Computed values

| Formula | System | Theory | Distance between the newly bonded Ni and O atoms in the first product [Å] | Ni–O Mayer bond order in the first product (new bond) | Hirshfeld charge q(Ni) in the first product [e] | Length of the newly formed H–Cl bond in the second product [Å] | MBO of the newly formed H–Cl bond in product 2 |
|---|---|---|---|---|---|---|---|
| gas-phase protolysis Ni(tmeda)Cl2 + H2O2 → Ni(tmeda)(OOH)Cl + HCl | tmeda: tetramethylethylenediamine | ωB97X-D3(BJ) | 1.89 | 0.84 | 0.27 | 1.28 | 0.99 |